{"formula": "low quartz (silicon dioxide)", "case": "Sb substitutional on Si (Sb_Si)", "xc": "DD-RSH-CAM", "remark": "the host's gap may be too wide; this method missed its lab check", "transition level above valence band (-1/-3) [eV]": 10.52, "transition level below conduction band (-1/-3) [eV]": 0.40}
{"formula": "InGaZnO4 in a low-density amorphous state at 4.75 g/cm³", "case": "O atom (bonded to 2 Ga and 1 Zn; 3.02 Å from the defect) at an O vacancy holding two H (charge +2; as one H on metal and a hydroxyl; the missing O was bonded to 2 In and 1 Ga; nearest metals Ga at 1.7 Å, In at 2.0 Å, In at 2.4 Å, Ga at 3.3 Å and Zn at 3.8 Å)", "xc": "r2SCAN", "remark": "not checked against measurements; a learned potential made the glass; without the cell's charged background, about 0.2 eV higher per unit of positive charge; with the core hole its sign may differ", "initial-state O 1s binding-energy shift (relative to its element's mean in the defect-free film) [eV]": 0.08, "initial-state O 1s binding-energy shift (relative to the same atom without the defect) [eV]": 0.14}
{"formula": "amorphous HfO2 with 6.7×10¹⁴ OH/cm²", "case": "reaction O-H* + Ru(EtCp)(NC4H4) → O-Ru(EtCp)* + pyrrole (Ru(EtCp)(NC4H4) = (ethylcyclopentadienyl)(pyrrolyl)ruthenium), supercell area 1.19 nm², p_gas = 10 Pa", "xc": "transition-state theory on optB88-vdW//r²SCAN+rVV10", "remark": "not checked against measurements; one patch of a glass that a learned potential made", "Arrhenius activation energy of desorption of the gaseous product (250 °C) [eV]": 0.64, "log10 of the rate constant of desorption of the gaseous product in s⁻¹ (250 °C)": 11.2}
{"formula": "fcc Cu [110]-tilt asymmetric GB (-6 6 5)/(-7 7 1) (24.7°)", "xc": "r2SCAN", "remark": "a lower structure may exist; may depend on the cell's size", "radius of the largest interstitial hole, to the nearest nucleus [Å]": 1.98}
{"formula": "alpha-gallium(III) nitride", "case": "H interstitial defect complexed with a P substitutional on N (H_i–P_N), charge 0, spin 1/2, about Cs symmetry, nucleus: Ga with 3 N at 1.93 Å and 1 P at 2.22 Å, 2.51 Å from the atom with the most spin, mean of 2 alike", "xc": "DD-PBE0 on HSE06 geometries", "remark": "this charge is never the stable one; the isotropic part lacks core polarization", "isotropic ⁶⁹Ga hyperfine coupling a [MHz]": 110, "axial ⁶⁹Ga hyperfine coupling b (A∥ = a + 2b) [MHz]": 7.40}
{"formula": "amorphous Si3N4 with surface densities of 4.3 NH2 and 4.3 NH per nm²", "case": "reaction N-[C3H7Cl2Si]* + HfCl4 → N-HfCl3* + [C3H7Cl2Si]Cl at a full inhibitor layer of trichloro(propyl)silane (bound by Si(nPr)Cl3 + H* → SiC3H7Cl2* + HCl; 2.6 per nm²), less one molecule per cell,, simulation cell cross-section 1.16 nm²", "xc": "optB88-vdW//r²SCAN+rVV10", "remark": "not checked against measurements; its edge-sharing tetrahedra may be unusually reactive; one patch of a glass that a learned potential made; the slab has a lower form", "reaction energy (from the separated reactants to the adsorbed products) [eV]": -0.26, "reaction energy (from the separated reactants to the separated products) [eV]": 0.65}
{"formula": "clean ruthenium (0001) surface", "case": "ordered monolayer of the carboxylic acid C13H10O2 (R-COOH → RCOO* + ½ H2, R = biphenyl-4-yl), 4.54 molecules/nm², 2 per cell", "xc": "r²SCAN+rVV10 on rev-vdW-DF2 geometries", "remark": "not checked against measurements", "reaction energy per molecule (from the uncoated surface and the gas, negative if favourable) [eV]": -2.21, "work function of the uncoated surface [eV]": 5.16}
{"formula": "AuAl", "sg": "P21/m", "case": "Au-site vacancy (V_Au), β = 92°", "xc": "r2SCAN", "remark": "this method missed its lab check on diffusion in compounds; a lower path may exist", "migration barrier (along b) [eV]": 0.87, "activation energy of diffusion, formation plus migration (along b, stoichiometric crystal at 300 °C) [eV]": 1.62}
{"formula": "Al-substituting Cu at the [001] symmetric tilt Σ5 (310) grain boundary in CsCl-type RhAl", "case": "solute swapped for an Al atom 1.3 Å from the plane of the boundary, one per 0.84 nm² of boundary area", "xc": "r2SCAN", "remark": "not checked against measurements", "segregation energy from a substitutional site in bulk RhAl (negative if bound) [eV]": -0.21}
{"formula": "the aqueous cleavage of the Si-Ge bond of SiH(GeH3)2-GeH3 (a cluster model of SiGe) by HF", "case": "3 further explicit waters, etchant at 1 mol/L, associative path", "xc": "ωB97M-V/SMD//B3LYP-D4", "remark": "this method missed its lab check; ωB97M-V's barriers for Ge and SiGe are far above those from measured etch rates", "Gibbs energy barrier at 25 °C (largest rise from the reactants or any minimum reached first) [kJ/mol]": 105.8, "log10 of the Eyring rate per bond in s⁻¹ (25 °C, 1 mol/L of etchant)": -5.7, "log10 of the second-order Eyring rate constant per bond in L mol⁻¹ s⁻¹ (25 °C, dilute limit)": -5.7}
{"formula": "CHCCHCH(C)O* fragmentation step giving CHCCH* + CCHO* on an Mo(111) slab", "xc": "RPBE//rev-vdW-DF2", "activation barrier from the adsorbed reactant [eV]": 0.63}
{"formula": "gaseous GaCl3(C2H4)⁻", "case": "doublet, anion of: trichloro(ethylene)gallium", "xc": "ωB97X-D3(BJ)", "Hirshfeld charge on the Ga atom [e]": 0.36, "Hirshfeld charge on each Cl atom [e]": -0.35, "Hirshfeld charge on the ethylene ligand [e]": -0.30, "Hirshfeld spin population on the Ga atom": 0.08, "Hirshfeld spin population on each Cl atom": 0.01, "Hirshfeld spin population on the ethylene ligand": 0.88}
{"formula": "Si3Ge in the P-4m2 structure with 2.08% substitution of Ge by As (2.5×10²⁰ cm⁻³)", "case": "ordered alloy, neutral dopants in a periodic supercell, undoped r2SCAN lattice parameters, without SOC", "xc": "TASK on r²SCAN geometries", "remark": "not checked against measurements", "dopant scattering potential for electrons (rms matrix element times cell volume, between states 0.38 Å⁻¹ apart and 0.18 eV from the band edge) [eV Å³]": 97}
{"formula": "the reaction SiH2F2* → SiHF2* + H* on Si-terminated C49-TiSi2(021) (axes a < c < b)", "xc": "harmonic transition-state theory on RPBE//rev-vdW-DF2", "remark": "the reactant is unbound in this method, so this means little", "log10 of the forward rate constant in s⁻¹ (200 °C)": 11.3, "log10 of the forward rate constant in s⁻¹ (300 °C)": 11.5, "log10 of the forward rate constant in s⁻¹ (400 °C)": 11.6}
{"formula": "one Se atom on free-standing monolayer h-BN with a single N vacancy", "case": "the relaxed defect's two sides differ, and one is called the upper", "xc": "transition-state theory on r²SCAN+rVV10", "remark": "not checked against measurements; only between two bound sites, not for getting free; leaving the opening costs more; rough, by a factor of ten or more; no tunnelling", "log10 of the rate of crossing the barrier through the sheet in s⁻¹ (from where it lands from above, 25 °C)": -44.4, "log10 of the prefactor for crossing the barrier through the sheet in s⁻¹ (from where it lands from above, 25 °C)": 12.1, "log10 of the rate of crossing the barrier through the sheet in s⁻¹ (from where it lands from above, 400 °C)": -12.8, "log10 of the prefactor for crossing the barrier through the sheet in s⁻¹ (from where it lands from above, 400 °C)": 12.2}
{"formula": "Pt5P2", "sg": "C2/c", "case": "r2SCAN-relaxed structure, b < c < a", "xc": "HSE06 + Boltzmann transport with a constant relaxation time", "remark": "the same calculation in r2SCAN missed its lab check on Hall coefficients for a constant mean free path; a component's sign depends on the scattering that is assumed", "ordinary weak-field Hall coefficient at 295 K (negative if electron-like) (averaged over directions) [×10⁻¹⁰ m³/C]": 1.31}
{"formula": "bare Si(100) with asymmetric dimers in a p(2×2) arrangement", "case": "reaction Hf(NEtMe)4 → Hf(NEtMe)3* + NEtMe* (dissociative adsorption), periodic surface cell, 1.18 nm²", "xc": "r²SCAN+rVV10", "remark": "this method missed its lab check on barriers; a higher saddle may lie on the way; a lower path may exist; crowded by its periodic images; other bonds change too; the saddle may be that of another motion", "reverse barrier [eV]": 1.42}
{"formula": "gaseous [AlCl2(OAc)]2", "xc": "PBE0-D3(BJ)", "distance between the two central atoms [Å]": 4.080}
{"formula": "reaction H2O2 + Si(SiH3)3(SiH2OH) → H2O + Si(SiH3)3(OSiH2OH) in aqueous solution", "case": "solutes in molecular (undissociated) form, 1 M in pure water, implicit solvation only", "xc": "ωB97M-V/SMD//B3LYP-D4", "remark": "checked against only a few measurements", "Gibbs energy of reaction at 25 °C [kJ/mol]": -498.2, "electronic energy of reaction [kJ/mol]": -514.3}
{"formula": "amorphous Al2O3 with 7.2×10¹⁴ OH/cm²", "case": "(3-aminopropyl)triethoxysilane adsorbed, simulation cell cross-section 1.11 nm²", "xc": "r²SCAN+rVV10", "remark": "crowded by its periodic images; one patch of a glass that a learned potential made; the slab has a lower form", "change in the cell's dipole moment on adsorption (positive if its positive end points outward) [e Å]": 0.63, "zero-point correction to the adsorption energy [eV]": 0.13, "harmonic entropy of adsorption (250 °C, 1 bar) [J/(mol K)]": -254}
{"formula": "Ga-doped wurtzite Al0.75Sc0.25N with Ga on 8.33% of cation sites", "case": "(0001) film, equibiaxial strain -1%, one SQS realization, cell contents Al32Sc12Ga4N48", "xc": "r²SCAN+rVV10", "mean Born effective charge of N (perpendicular to c) [e]": -2.71, "mean Born effective charge of N (along c) [e]": -2.84}
{"formula": "monoclinic ZrO2", "sg": "P21/c", "case": "Hf on Zr's site next to interstitial H, charge +1, C1 symmetry, atom: the defect's H, with 1 O and 1 Hf as neighbours", "xc": "r2SCAN", "single-atom (Einstein) wavenumber (stiffest axis, with all other atoms held) [cm-1]": 3412, "single-atom (Einstein) wavenumber (middle axis, with all other atoms held) [cm-1]": 903, "single-atom (Einstein) wavenumber (softest axis, with all other atoms held) [cm-1]": 728}
{"formula": "aqueous cleavage of the Si-O bond of Si(CH(CH3)2)(OH)2-OSiH3 (a cluster model of a low-k film or a silane's monolayer) by HF", "case": "3 extra explicit H2O, [etchant] = 1 M, associative pathway", "xc": "LC-ωPBE-D3(BJ)/SMD//B3LYP-D4", "remark": "this method missed its lab check", "Gibbs energy barrier at 25 °C (largest rise from the reactants or any minimum reached first) [kJ/mol]": 70.5, "log10 of the Eyring rate per bond in s⁻¹ (25 °C, 1 mol/L of etchant)": 0.4}